Simulation summary

With r²SCAN, we obtain for SnZnCu2SeS3 (space group No. 1) an E(VB) − E(VB−1) of 0.02 eV.

With r²SCAN, we obtain for BeAg2GeO4 (space group No. 82) a formation energy of -1.48 eV atom⁻¹.

Calculations on PtFe3 (space group No. 63) with r²SCAN yield a Js of 2.06 T and a spin polarization at the Fermi level of -57 %. When PtFe3 (Cu3Au (L1_2) type, ordered, Pm-3m) is measured, the saturation moment per atom is 2.2 μB (extrapolated to 0 K, magnetization).

With r²SCAN, we obtain for YLa2Ca (space group No. 160) a shortest La–Y distance of 3.67 angstrom and a nearest-neighbour spacing d(Ca–Ca) of 3.78 angstrom.

Calculations on Rh3NdSi2 (space group No. 74) with r²SCAN yield a mean Nd Bader volume of 18.6 Å3, a mean Rh Bader volume of 18.3 Å3 and a mean Si Bader volume of 11.7 Å3.

Calculations on Sr4GaSi3 (space group Pmm2) with r²SCAN yield a formation energy of -0.55 eV atom⁻¹.

With r2SCAN+U, we obtain for SrV4O10 (space group Cm) a mean Sr Bader volume of 17.5 Å3, a mean V Bader volume of 6.9 Å3 and a mean O Bader volume of 14.3 Å3.

With r²SCAN, we obtain for CuCeOS (space group No. 129) a density of states effective mass for electrons of 1.2 mₑ, a Nc at 300 K of 3.1e+19 per cm³, a spacing of the two lowest conduction bands in the spin channel of the CBM of 0.12 eV, an energy separation to the opposite-spin conduction band minimum of 0.39 eV, a mh* of 11 mₑ and an effective hole mass for density of states calculations of 9.7 mₑ.

Calculations on cubic strontium titanate with r2SCAN shifted to the HSE06 gap yield an energy at which direct absorption first reaches 10 per micrometre of 4.06 eV, an absorption coefficient at 589 nm from direct transitions of 0.00 per μm and a maximum theoretical PV efficiency for a 0.5-micrometer-thick absorber (direct absorption only) of 0.4 %.

Calculations on Pt2RbSe3 (space group No. 166) with r2SCAN+rVV10 yield a mean Rb Bader volume of 28.2 Å3, a mean Pt Bader volume of 21.3 Å3 and a mean Se Bader volume of 28.8 Å3.

With HSE06, we obtain for PdPb2LiO6 (space group No. 14) a computed E_gap of 0.00 eV.

With r2SCAN+rVV10, we obtain for Cs2(C6HO4Cl2)2(C6H2O4Cl2)·6H2O (space group No. 2) a formation energy of -0.79 eV atom⁻¹.